Simulation summary

intermediate in the aqueous cleavage of the Si-H bond of Si(SiH3)3-H (a cluster model of silicon) by HF2⁻, 1 further explicit water, etchant at 1 mol/L, associative path; at this point: adduct by ωB97M-V/SMD//B3LYP-D4 => Wiberg bond index of the Si–H bond to the leaving group 0.91, intrinsic atomic orbital partial charge on the central silicon atom 0.33 e, IAO charge q(H) of the leaving atom -0.14 e, Si-F Wiberg bond order (new bond) 0.25
the first transition state in the aqueous oxidation of the Si-H bond of Si(OH)3-H by H2O2 with F⁻, 3 further explicit waters, etchant at 1 mol/L, its parts already together, multistep oxidation; at this point: Si-O forms and 3 H transfers by ωB97M-V/SMD//B3LYP-D4 => Wiberg bond index of the Si–H bond to the leaving group 0.76, intrinsic atomic orbital partial charge on the central silicon atom 1.63 e, IAO charge q(H) of the leaving atom -0.32 e, Si-O WBO (bond being formed) 0.45
first intermediate in the aqueous cleavage of the Si-H bond of Si-H at a corner of a ten-atom cage cut from silicon and capped with H, as on a (111) face (a cluster model of silicon) by OH⁻ with N(CH3)4⁺, 3 further explicit waters, etchant at 1 mol/L, its parts already together, associative path; at this point: adduct by ωB97M-V/SMD//B3LYP-D4 => Wiberg bond index of the Si–H bond to the leaving group 0.89, intrinsic atomic orbital partial charge on the central silicon atom 0.51 e, IAO charge q(H) of the leaving atom -0.15 e, Si-O Wiberg bond order (new bond) 0.50
the transition state in the aqueous cleavage of the Si-H bond of SiH(CH3)2-H (a cluster model of hydrogen-rich SiC or SiCO) by HF2⁻, 3 further explicit waters, etchant at 1 mol/L, direct path with no adduct; at this point: Si-F forms, Si-H breaks and H transfer by ωB97M-V/SMD//B3LYP-D4 => Wiberg bond index of the Si–H bond to the leaving group 0.27, intrinsic atomic orbital partial charge on the central silicon atom 1.30 e, IAO charge q(H) of the leaving atom -0.26 e, Si-F WBO (bond being formed) 0.42